Si(001)-(2×1)-Cl surface, one Ge atom located just below the surface reaction site, reaction H(g) + Cl* → HCl(g) (abstraction by a radical) at a surface Si atom, periodic surface cell, 2.36 nm² / HSE06-D3(BJ)//r2SCAN+rVV10 with a ωB97M-V cluster correction (remark: r2SCAN+rVV10 missed its lab check on barriers) / activation energy from the adsorbed state: 0.52 eV / energy of the transition state above the separated reactants: 0.54 eV / E_a,rev (from adsorbed products): 1.02 eV / ΔE‡_overall, largest rise from any state to a subsequent one, desorption step included: 0.54 eV
amorphous Ta₂O₅ surface with an OH density of 4.7 nm⁻², reaction Hf(OtBu)4 → Hf(OtBu)3* + OtBu* (Hf(OtBu)4 = tetrakis(tert-butoxo)hafnium), simulation cell cross-section 1.27 nm² / ωB97M-V//r2SCAN+rVV10 (remark: r2SCAN+rVV10 missed its lab check on barriers; crowded by its periodic images; one patch of a glass that a learned potential made; the slab has a lower form) / activation barrier from the adsorbed state: 0.65 eV / saddle-point energy relative to the isolated reactants: -1.93 eV
Si₃₀C₁₀O₅₅H₃₀ model of organosilicate glass (SiCOH) with a methyl-to-silicon ratio of 1:3, reaction Si-O + H2O → Si-OH + H-O of one molecule with one Si-O bond, bond with min. E_TS among those tested / r2SCAN+rVV10 (remark: barely checked against measurements; the glass is a bond-switching model; probably about 0.2 eV too low, to judge by coupled cluster on molecules) / E_TS − E(lowest state of the molecule beside the bond): 0.93 eV
fully strained Si₀.₇₅Ge₀.₂₅(001)-(2×1) on the Si lattice, H-covered, in-plane strain −1.0%, reaction H* + H* → H2(g) (recombinative desorption) at neighbouring atoms of two dimers in one row (Si-H and Ge-H), periodic surface cell, 2.36 nm² / HSE06-D3(BJ)//r2SCAN+rVV10 (remark: r2SCAN+rVV10 missed its lab check on barriers; one random arrangement of the alloy) / ΔE‡: 2.03 eV / E_a,rev (from adsorbed products): 0.02 eV / ΔE‡_overall, largest rise from any state to a subsequent one, desorption step included: 2.09 eV
H-terminated Ge(100)-(2×1), one H per surface dimer atom, reaction PH3 → PH2* + H*, simulation cell cross-section 1.28 nm² / HSE06-D3(BJ)//r2SCAN+rVV10 (remark: r2SCAN+rVV10 missed its lab check on barriers) / activation barrier from the adsorbed state: 1.38 eV / saddle-point energy relative to the isolated reactants: 1.05 eV
Pt(111) with a terrace Cl density of 3.7 per nm², etch step *PtCl3 + *Cl → PtCl4(g) (the Pt is an adatom, and takes Cl from the terrace), 1.07 nm^2 surface supercell / r2SCAN+rVV10 (remark: not checked against measurements; a higher saddle may lie on the way; its electronic state is in doubt) / kinetic barrier: 0.51 eV / reverse activation barrier relative to the adsorbed products: 0.42 eV
clean Ir(111) surface, reaction MoCl5 → MoCl4* + Cl*, simulation cell cross-section 1.02 nm² / RPBE//r2SCAN+rVV10 (remark: r2SCAN+rVV10 missed its lab check on barriers) / activation barrier from the adsorbed state: 0.17 eV / saddle-point energy relative to the isolated reactants: -1.09 eV
clean Si(100)-p(2×2) with buckled dimers, reaction SiH3Me → SiH2Me* + H* (SiH3Me = methylsilane), simulation cell cross-section 1.18 nm² / optB88-vdW//r2SCAN+rVV10 (remark: r2SCAN+rVV10 missed its lab check on barriers; a lower path may exist) / activation barrier from the adsorbed state: 0.40 eV / saddle-point energy relative to the isolated reactants: -0.21 eV